First-principles data

[r²SCAN] CaPt₂In₅ [Immm]: bare plasma frequency ωpl = 4.65 eV, vF,rms = 8.23 ×10⁵ m/s, ρ·λ = 19.8 ×10⁻¹⁶ Ω m², lowest Drude plasma frequency = 4.35 eV, maximum plasma frequency = 5.19 eV, ρλ product along the best axis = 15.3 ×10⁻¹⁶ Ω m²